Computed values

| formula | case | theory | remark | result |
|---|---|---|---|---|
| reaction tmm* + O* → CH2C(CH)CH2* + OH* on Ru(10-15) | tmm: trimethylenemethane | harmonic transition-state theory on rev-vdW-DF2 | this method missed its lab check on barriers | lg(k$_{f}$/s⁻¹) at 200 °C, site-normalised, unit coverages -2.4; lg(k$_{f}$/s⁻¹) at 300 °C, site-normalised, unit coverages 0.3; lg(k$_{f}$/s⁻¹) at 400 °C, site-normalised, unit coverages 2.3; log10(k$_{rev}$/s⁻¹) at 300 °C, per site at unit coverages -0.1 |
| the reaction MoO(CH2CHCH2)* → MoO* + CH2CHCH2* on Mo(321) | - | harmonic transition-state theory on optB88-vdW//rev-vdW-DF2 | the same calculation in rev-vdW-DF2 missed its lab check on barriers | log10 k$_{f}$(200 °C) in s⁻¹ 8.1; log10 k$_{f}$(300 °C) in s⁻¹ 8.9; log10 k$_{f}$(400 °C) in s⁻¹ 9.6; log10(k$_{rev}$/s⁻¹) at 300 °C, per site at unit coverages 5.1 |